Within GGA-PBEsol, SiO2 (space group C2/c) (-1.5% uniaxial strain along [100]) is found to have an electron band mass of 0.55 m_0. In experiments on SiO2 (amorphous), the electron mass is 0.5 m_e (film, tunnelling effective mass, thermally grown thin oxide, Fowler-Nordheim tunnelling).
Within r²SCAN, cubic thallium fluoride (TlF) (space group Pm-3m, cubic) is found to have an electron band mass of 0.23 m_0.
Within GGA-PBEsol, tetragonal Al₂HfO₆Sr (space group P4/mmm, tetragonal) (using the BaAl₂HfO₆ cell parameters) is found to have an electron band mass of 0.56 m_0.
Within LDA, cubic ordered Cd₀.₂₅Zn₀.₇₅Se (space group P-43m, cubic) is found to have an electron band mass of 0.07 m_0.